Within r2SCAN+U, Ba3CoO4 (space group C2/c) is found to have a net spin moment of 0.38 μB/atom.

Nb3I8 (space group P3m1) was studied in r2SCAN+D4, where its net spin moment equals 0.00 μB/atom.

Within r2SCAN, MnPdO2 (space group C2/m) is found to have a formation energy from the elements of -1.43 eV per atom.

LaNb2VO6 (space group Amm2) was studied in G₀W₀@r2SCAN, before the exciton, where its computed fundamental gap from G0W0 without electron–hole interaction equals 1.59 eV.

Within r2SCAN, Hf2Zr3Cu3 (space group P6_3/mcm) is found to have a largest local moment of 0.20 Bohr magnetons, a net magnetization of 0.12 T, an absolute value of the spin polarization at EF of 2 % and a ferromagnetic stabilization energy relative to the lowest competing magnetic order of 4 meV per magnetic atom.

InMoF6 (space group R-3) was studied in r2SCAN, where its net spin moment equals 0.00 μB/atom.

Within r2SCAN+rVV10, TaSe3 (space group P6_3/mcm) is found to have a mass per unit volume of 7.11 g cm⁻³, a signed distance to the hull of all other phases (positive above) of 236 meV per atom, a cohesive energy of the solid of 4.64 eV per atom and a total density of states (TDOS) at EF of 0.37 per eV per atom.

Within r2SCAN, NbTcO4 (space group C2/m) is found to have a mass per unit volume of 6.25 g cm⁻³, a signed distance to the hull of all other phases (positive above) of 82 meV per atom, a cohesive energy of the solid of 6.24 eV per atom and a total density of states (TDOS) at EF of 0.39 per eV per atom.